Calculations on one added water molecule (whole or as two hydroxyls) in amorphous In-Ga-Zn oxide (In:Ga:Zn = 2:1:3) (at a site beside a void where it rests at charge 0 as two hydroxyls, with O bonded to Zn at 2.16 Å, In at 2.19 Å, Zn at 2.29 Å, and O bonded to Zn at 2.02 Å, Zn at 2.16 Å, In at 2.16 Å) with r²SCAN (remark: a learned potential made the glass; not checked against measurements, and a related check on crystals missed; one site in one model) yield an energy of the hydroxyl pair with respect to the undissociated molecule of -1.25 eV.
With HSE06, we obtain for one absorbed water molecule (undissociated or split into a hydroxyl pair) in amorphous InGaZnO4 prepared at a cooling rate of 3 K/ps (at a site beside a void where it rests at charge 0 as a whole molecule, with O bonded to Zn at 2.08 Å) (remark: a learned potential made the glass; not checked against measurements, and a related check on crystals missed; one site in one model) an energy of the hydroxyl pair with respect to the undissociated molecule of 0.28 eV.
With HISS, we obtain for one added water molecule (whole or as two hydroxyls) in amorphous In-Ga-Zn oxide (In:Ga:Zn = 5:1:6) (at a site beside a void where it rests at charge 0 as a whole molecule, with O bonded to Zn at 2.05 Å, Zn at 2.29 Å) (remark: a learned potential made the glass; not checked against measurements, and a related check on crystals missed; one site in one model) an energy of the hydroxyl pair with respect to the undissociated molecule of 0.03 eV.
Calculations on one added water molecule (whole or as two hydroxyls) in amorphous In-Ga-Zn oxide (In:Ga:Zn = 3:2:1) (at a site beside a void where it rests at charge 0 as two hydroxyls, with O bonded to Ga at 1.98 Å, In at 2.23 Å, In at 2.44 Å, and O bonded to Ga at 1.97 Å, In at 2.18 Å) with HISS (remark: a learned potential made the glass; not checked against measurements, and a related check on crystals missed; one site in one model) yield an energy of the hydroxyl pair with respect to the undissociated molecule of -1.05 eV.
With DD-PBE0, we obtain for one added water molecule (whole or as two hydroxyls) in amorphous In-Ga-Zn oxide (In:Ga:Zn = 10:1:1) (at a site beside a void where it rests at charge 0 as two hydroxyls, with O bonded to In at 2.26 Å, In at 2.32 Å, In at 2.33 Å, and O bonded to In at 2.15 Å, In at 2.18 Å) (remark: a learned potential made the glass; not checked against measurements, and a related check on crystals missed; one site in one model) an energy of the hydroxyl pair with respect to the undissociated molecule of -0.76 eV.
Calculations on a single water molecule incorporated molecularly or as two hydroxyl groups in amorphous indium gallium zinc oxide (In:Ga:Zn = 2:1:2) (mean over sites beside voids) with HSE06 (remark: a learned potential made the glass; not checked against measurements, and a related check on crystals missed) yield an energy of the hydroxyl pair with respect to the undissociated molecule of -0.20 eV.
With r²SCAN, we obtain for one added water molecule (whole or as two hydroxyls) in amorphous Ga-Zn oxide (Ga:Zn = 5:1) (at a site beside a void where it rests at charge 0 as two hydroxyls, with O bonded to Ga at 1.90 Å, Ga at 1.93 Å, Zn at 2.18 Å, and O bonded to Ga at 1.89 Å) (remark: a learned potential made the glass; not checked against measurements, and a related check on crystals missed; one site in one model; includes a lasting rearrangement of the glass) an energy of the hydroxyl pair with respect to the undissociated molecule of 0.00 eV.
Calculations on one added water molecule (whole or as two hydroxyls) in amorphous In-Ga oxide (In:Ga = 1:5) (at a site beside a void where it rests at charge 0 as two hydroxyls, with O bonded to Ga at 1.92 Å, Ga at 2.02 Å, and O bonded to In at 2.18 Å, In at 2.21 Å) with DD-PBE0 (remark: a learned potential made the glass; not checked against measurements, and a related check on crystals missed; one site in one model) yield an energy of the hydroxyl pair with respect to the undissociated molecule of -0.88 eV.
Calculations on one added water molecule (whole or as two hydroxyls) in amorphous Ga-Zn oxide (Ga:Zn = 1:5) (mean over sites beside voids) with HISS (remark: a learned potential made the glass; not checked against measurements, and a related check on crystals missed) yield an energy of the hydroxyl pair with respect to the undissociated molecule of -0.77 eV.
Calculations on a single water molecule incorporated molecularly or as two hydroxyl groups in amorphous indium gallium zinc oxide (In:Ga:Zn = 1:2:1) (at a site beside a void where it rests at charge 0 as two hydroxyls, with O bonded to Ga at 2.06 Å, In at 2.19 Å, In at 2.39 Å, and O bonded to Ga at 1.90 Å, Zn at 2.20 Å, Zn at 2.32 Å) with DD-PBE0 (remark: a learned potential made the glass; not checked against measurements, and a related check on crystals missed; one site in one model; includes a lasting rearrangement of the glass) yield an energy of the hydroxyl pair with respect to the undissociated molecule of -0.91 eV.
Calculations on a single water molecule incorporated molecularly or as two hydroxyl groups in amorphous indium gallium zinc oxide (In:Ga:Zn = 1:3:2) (at a site beside a void where it rests at charge 0 as two hydroxyls, with O bonded to Ga at 1.86 Å, Zn at 1.94 Å, and O bonded to Ga at 1.87 Å) with HSE06 (relaxed in HSE06) (remark: a learned potential made the glass; not checked against measurements, and a related check on crystals missed; one site in one model) yield an energy of the hydroxyl pair with respect to the undissociated molecule of -0.46 eV.
Calculations on one added water molecule (whole or as two hydroxyls) in amorphous In-Zn oxide (In:Zn = 5:1) (at a site beside a void where it rests at charge 0 as two hydroxyls, with O bonded to Zn at 2.00 Å, In at 2.27 Å, In at 2.28 Å, and O bonded to Zn at 2.10 Å, In at 2.20 Å, In at 2.22 Å) with HSE06 (relaxed in HSE06) (remark: a learned potential made the glass; not checked against measurements, and a related check on crystals missed; one site in one model) yield an energy of the hydroxyl pair with respect to the undissociated molecule of -0.86 eV.